Compound, Space group, Method, Remark, Result
"Sb(0001) (R-3m) on MgBr2(0001) (P-3m1), coincidence cell 2", -, r²SCAN+rVV10, this method failed a lab check: work of separation, work of separation W_sep 0.170 J m⁻²
YSi/Si(111) metal-semiconductor junction, -, r²SCAN, -, interfacial energy σ 0.845 J m⁻²
P4mm BaTiO3(100) on Fm-3m CaS(100), -, r²SCAN+rVV10 with HSE06 band edges, -, valence band lineup (BaTiO3 measured from CaS) -1.70 eV; conduction band lineup (BaTiO3 measured from CaS) -1.82 eV
Ca(111) (Fm-3m) on W2C(101) (Pbcn), -, r²SCAN+rVV10, -, work of separation W_sep 2.62 J m⁻²; shortest distance across the interface 2.45 Å; V_CPD -1.25 eV
In0.25Ga0.75As0.6875Sb0.3125/In0.25Al0.5625Ga0.1875As0.625Sb0.375 on a (001) InP substrate, -, HSE06 + SOC, -, conduction band lineup (In0.25Al0.5625Ga0.1875As0.625Sb0.375 measured from In0.25Ga0.75As0.6875Sb0.3125) 0.570 eV; valence band lineup (In0.25Ga0.75As0.6875Sb0.3125 measured from In0.25Al0.5625Ga0.1875As0.625Sb0.375) 0.221 eV; calculated bandgap of In0.25Ga0.75As0.6875Sb0.3125 0.550 eV; calculated bandgap of In0.25Al0.5625Ga0.1875As0.625Sb0.375 1.34 eV
"NaBr(110) (Fm-3m) on ZnAl2O4(110) (Fd-3m), coincidence cell 2", -, r²SCAN+rVV10 with HSE06 band edges, -, valence band lineup (NaBr measured from ZnAl2O4) 0.0988 eV; conduction band lineup (NaBr measured from ZnAl2O4) -0.603 eV
Fm-3m Al(100) on P42/nmc HfO2(001), -, r²SCAN+rVV10, -, shortest distance across the interface 1.82 Å; interface dipole barrier 0.241 eV
RbIO3(11-20) (R3m) on CdCN2(01-12) (R-3m), -, r²SCAN+rVV10 with HSE06 band edges, -, valence band lineup (RbIO3 measured from CdCN2) -1.37 eV; conduction band lineup (RbIO3 measured from CdCN2) -1.38 eV
Cr(110) in contact with HfO2(100) (polar orthorhombic hafnia structure), -, r²SCAN+rVV10 with HSE06 band edges, -, n-type SBH 1.84 eV
P31c Si3N4(10-10) on Pnnm FeP2(001), -, r²SCAN+rVV10, -, work of separation W_sep 2.35 J m⁻²; shortest distance across the interface 1.69 Å; interface dipole barrier 1.50 eV
KCl(100) (Fm-3m) on Tl2O(0001) (R-3m), -, r²SCAN+rVV10, -, work of separation W_sep 0.230 J m⁻²; shortest distance across the interface 3.74 Å; interface dipole barrier -0.421 eV
CuAlS2(110) (I-42d) on Y2O3(110) (Ia-3), -, r²SCAN+rVV10, -, work of separation W_sep 1.77 J m⁻²; shortest distance across the interface 1.75 Å; interface dipole barrier 3.41 eV
Cd3GeO5, P21, r²SCAN, -, modulus of rigidity 37 GPa; modulus of elasticity in tension 100 GPa
In4GaN5 (100), P21, r²SCAN, -, surface energy per unit area 1.6 J m⁻²
Fm-3m CaO(100) on I4/mmm Ca4Sb2O(001), -, r²SCAN+rVV10, -, work of separation W_sep 0.833 J m⁻²; shortest distance across the interface 2.36 Å; interface dipole barrier -1.60 eV
Zr2Te, P63/mmc, r²SCAN, -, bulk modulus 96 GPa
HfMoC2, P63/mmc, r²SCAN, -, net magnetic moment μ 0.0 μB/atom
InxGa1−xAs (x = 0.5)/InxAl1−xAs (x = 0.125) on a (001) In0.25Al0.75As substrate, -, HSE06 + SOC, -, conduction band lineup (In0.125Al0.875As measured from In0.5Ga0.5As) 0.629 eV; valence band lineup (In0.5Ga0.5As measured from In0.125Al0.875As) 0.512 eV; calculated bandgap of In0.5Ga0.5As 0.727 eV; calculated bandgap of In0.125Al0.875As 1.87 eV
In(101) (I4/mmm) on K3Sb(0001) (P63/mmc), -, r²SCAN+rVV10, -, shortest distance across the interface 2.90 Å; interface dipole barrier 2.36 eV
Fe(110) in contact with GeO2(110) (rutile structure), -, r²SCAN+rVV10, -, interfacial separation 1.70 Å
"CaTiO3(010) (Pnma) on LaAlO3(100) (Pm-3m), coincidence cell 3", -, r²SCAN+rVV10, -, work of separation W_sep 3.04 J m⁻²; shortest distance across the interface 1.81 Å; interface dipole barrier -1.67 eV
diamond-cubic Ge, Fd-3m, an estimate of the branch point (r²SCAN), -, branch-point energy relative to the valence band maximum -0.32 eV
"Au(111) (Fm-3m) on BeTe(111)A (F-43m), coincidence cell 4", -, r²SCAN+rVV10, this method failed a lab check: work of separation, work of separation W_sep 1.36 J m⁻²
Mo3N2, R-3c, rev-vdW-DF2, -, net magnetic moment μ 0.0 μB/atom